Simulation summary

| Crystal | Space group | Method | Result | measured |
|---|---|---|---|---|
| Ag2CdGeS4 | No. 31 | DFT (r2SCAN) | refractive index for polarisation parallel to the a-axis 2.460; nb 2.512; n (E ∥ c) 2.549 | - |
| GeO6TeZn | No. 149 | DFT (r2SCAN) | refractive index for light polarized perpendicular to the c axis 2.025; n (E ∥ c) 1.870 | - |
| Ag3NbTe2S2 | Cmm2 | DFT (r2SCAN) | refractive index for polarisation parallel to the a-axis 2.562; nb 2.460; n (E ∥ c) 2.395 | - |
| GaSe2 | No. 1 | r2SCAN and r2SCAN+rVV10 | refractive index for light polarized at θ = 42° from z and φ = 33° from x 2.518; refractive index for light polarized at θ = 78° from z and φ = 137° from x 2.715; refractive index for light polarized at θ = 50° from z and φ = −123° from x 3.463 | - |
| O2Sb | No. 33 | DFT (r2SCAN) | refractive index for polarisation parallel to the a-axis 2.232; nb 2.110; n (E ∥ c) 2.230 | refractive index 2 (cervantite, at 589 nm) |
| PtGeS | Pca21 | DFT (r2SCAN) | refractive index for polarisation parallel to the a-axis 3.981; nb 3.933; n (E ∥ c) 4.010 | - |
| TlP5 | Pmc21 | DFT (r2SCAN) | refractive index for polarisation parallel to the a-axis 3.272; nb 2.986; n (E ∥ c) 3.288 | - |
| Ba4S5Sn | No. 79 | DFT (r2SCAN) | refractive index for light polarized perpendicular to the c axis 2.317; n (E ∥ c) 2.266 | - |
| S4SnSr3 | No. 25 | DFT (r2SCAN) | refractive index for polarisation parallel to the a-axis 2.743; nb 2.353; n (E ∥ c) 2.634 | - |
| InO8P2Sc | No. 119 | DFT (r2SCAN) | refractive index for light polarized perpendicular to the c axis 1.809; n (E ∥ c) 1.910 | - |
| N-melilite (N4O3Si3Y2) | - | DFT (r2SCAN) | refractive index for light polarized perpendicular to the c axis 2.045; n (E ∥ c) 2.042 | - |
| Zn2Sc2O5 | R3m | DFT (r2SCAN) | refractive index for light polarized perpendicular to the c axis 2.040; n (E ∥ c) 1.993 | - |
| BaSrZrO4 | I4mm | DFT (r2SCAN) | refractive index for light polarized perpendicular to the c axis 1.996; n (E ∥ c) 2.027 | - |
| ordered MoSe1.5S0.5 | No. 156 | DFT (r2SCAN) | refractive index for light polarized perpendicular to the c axis 3.971; n (E ∥ c) 2.561 | - |
| InO3Tb | No. 185 | DFT (r2SCAN) | refractive index for light polarized perpendicular to the c axis 2.016; n (E ∥ c) 2.044 | - |
| Li2Se3Sn | No. 9 | DFT (r2SCAN) | refractive index for light polarized at θ = 66° from z and φ = 0° from x 2.226; nb 2.279; refractive index for light polarized at θ = 24° from z and φ = 180° from x 2.337 | - |
| ordered CuGaSe0.5S1.5 | No. 5 | DFT (r2SCAN) | refractive index for light polarized at θ = 71° from z and φ = 180° from x 2.790; nb 2.805; refractive index for light polarized at θ = 19° from z and φ = 0° from x 2.817 | - |
| SrCu2GeS4 | P3221 | DFT (r2SCAN) | refractive index for light polarized perpendicular to the c axis 2.641; n (E ∥ c) 2.633 | - |
| Bi5Nb3O15 | No. 30 | r2SCAN and r2SCAN+rVV10 | refractive index for polarisation parallel to the a-axis 2.312; nb 2.432; n (E ∥ c) 2.357 | - |
| As2Mg2Zn | No. 156 | DFT (r2SCAN) | refractive index for light polarized perpendicular to the c axis 3.266; n (E ∥ c) 3.339 | - |
| ordered Sr3.5Ca0.5PtO6 | No. 155 | DFT (r2SCAN) | refractive index for light polarized perpendicular to the c axis 2.035; n (E ∥ c) 2.101 | - |
| MgAs2 | I4122 | DFT (r2SCAN) | refractive index for light polarized perpendicular to the c axis 3.012; n (E ∥ c) 3.140 | - |
| Bi(HSeO3)(SeO3) | Cmc21 | r2SCAN and r2SCAN+rVV10 | refractive index for polarisation parallel to the a-axis 1.964; nb 1.782; n (E ∥ c) 1.714 | - |
| Na6O5Pb | No. 107 | DFT (r2SCAN) | refractive index for light polarized perpendicular to the c axis 1.831; n (E ∥ c) 1.797 | - |
| BiSe3Y | No. 160 | r2SCAN and r2SCAN+rVV10 | refractive index for light polarized perpendicular to the c axis 3.271; n (E ∥ c) 2.707 | - |
| β-O2Se | - | DFT (r2SCAN) | refractive index for polarisation parallel to the a-axis 2.161; nb 1.968; n (E ∥ c) 1.846 | O2Se (P42/mbc): refractive index 1.76 (at 589 nm, in the basal plane), refractive index 1.76 (at 589 nm) |
| ordered Mg0.5Zn0.5Se | No. 8 | DFT (r2SCAN) | refractive index for light polarized at θ = 5° from z and φ = 0° from x 2.262; refractive index for light polarized at θ = 85° from z and φ = 180° from x 2.280; nb 2.295 | - |
| K2O12P4Pb | No. 82 | DFT (r2SCAN) | refractive index for light polarized perpendicular to the c axis 1.613; n (E ∥ c) 1.619 | - |
| ZnBeS2 | R3m | DFT (r2SCAN) | refractive index for light polarized perpendicular to the c axis 2.267; n (E ∥ c) 2.296 | - |
| SrAsO3 | P1 | DFT (r2SCAN) | refractive index for light polarized at θ = 89° from z and φ = −144° from x 1.699; refractive index for light polarized at θ = 64° from z and φ = −53° from x 1.739; refractive index for light polarized at θ = 26° from z and φ = 125° from x 1.751 | - |
| As2BaF12 | No. 1 | r2SCAN and r2SCAN+rVV10 | refractive index for light polarized at θ = 42° from z and φ = −174° from x 1.423; refractive index for light polarized at θ = 48° from z and φ = −6° from x 1.429; refractive index for light polarized at θ = 84° from z and φ = 89° from x 1.436 | - |
| CsDyS4Si | No. 19 | r2SCAN and r2SCAN+rVV10 | refractive index for polarisation parallel to the a-axis 2.161; nb 2.120; n (E ∥ c) 1.953 | - |